DFT results

gaseous Si(OMe)2(OiPr), name: isopropoxodimethoxosilicon by ωB97X-D3(BJ) → zero-point energy 5.040 eV
gaseous GeH(vinyl), name: hydrido(vinyl)germanium by ωB97X-D3(BJ) → zero-point energy 1.313 eV, lowest harmonic wavenumber 133 cm-1, highest harmonic wavenumber 3207 cm-1
gaseous Hdmpd, name: 2,4-dimethyl-1,3-pentadiene by ωB97X-D3(BJ) → zero-point energy 4.643 eV
gaseous SiCl3(OSiH3)⁻, doublet, anion of: trichloro(siloxy)silane by ωB97X-D3(BJ) → zero-point energy 0.947 eV
gaseous Co(allyl)(CO)3⁻, doublet, rearranged, anion of: (allyl)tricarbonylcobalt by ωB97X-D3(BJ) → zero-point energy 2.511 eV
gaseous PCl2(NHtBu)⁻, doublet, in loosely held pieces, anion of: (tert-butylamino)dichlorophosphine by ωB97X-D3(BJ) → zero-point energy 3.849 eV
gaseous GeMe3I, name: iodotrimethylgermane by ωB97X-D3(BJ) → zero-point energy 3.034 eV
gaseous ReO2Cl2⁺, singlet, cation of: dichlorodioxorhenium by ωB97X-D3(BJ) → zero-point energy 0.277 eV, lowest harmonic wavenumber 138 cm-1, highest harmonic wavenumber 1150 cm-1